Computed values

Task: estimate the PBEsol on HSE06 geometries result for N_Si in β-silicon nitride (charge +2, spin 1/2, about Cs symmetry, nucleus: N with 3 Si at 1.72 to 1.73 Å, 2.8 Å from the atom with the most spin, mean of 2 alike).
Answer: ¹⁴N Fermi contact hyperfine constant 0.77 MHz, nitrogen-14 anisotropic hyperfine parameter (A∥ − a)/2 1.36 MHz, ¹⁴N nuclear quadrupole coupling constant -2.09 MHz and site spin magnetisation (Voronoi-cell integration) 0.022 electrons

Q: What does HSE06 give for the P_Si–Hᵢ center in sinoite (disilicon dinitride oxide) (charge -1, spin 1/2, about C1 symmetry, nucleus: N with 2 Si at 1.64 to 1.65 Å, 2.76 Å from the atom with the most spin) (remark: this charge is never the stable one)?
A: The ¹⁴N Fermi contact hyperfine constant is 18.7 MHz, the nitrogen-14 anisotropic hyperfine parameter (A∥ − a)/2 is 2.93 MHz, the ¹⁴N nuclear quadrupole coupling constant is 1.11 MHz, the electric field gradient asymmetry parameter is 0.77, the site spin magnetisation (Voronoi-cell integration) is 0.065 electrons and the s-projected spin magnetization within the atom's PAW sphere is 0.007 electrons.

Task: estimate the DD-PBE0 on HSE06 geometries result for the B_Ga–Nᵢ center in GaN (gallium(III) nitride) (charge +2, spin 1/2, about Cs symmetry, nucleus: N with 2 N at 1.39 Å and 1 B at 1.45 Å, part of the defect and with the most spin).
Answer: ¹⁴N Fermi contact hyperfine constant 33.1 MHz, nitrogen-14 anisotropic hyperfine parameter (A∥ − a)/2 32.5 MHz, ¹⁴N nuclear quadrupole coupling constant 4.09 MHz and site spin magnetisation (Voronoi-cell integration) 0.517 electrons

Task: estimate the r2SCAN on HSE06 geometries result for N on Al's site in wurtzite AlN (space group P63mc) (charge -2, spin 1, about Cs symmetry, nucleus: N with 3 Al at 1.79 to 1.80 Å, 2.76 Å from the atom with the most spin, mean of 2 alike) (remark: in a test radical the isotropic part was over 25% off the all-electron value).
Answer: ¹⁴N Fermi contact hyperfine constant 7.18 MHz and nitrogen-14 anisotropic hyperfine parameter (A∥ − a)/2 1.76 MHz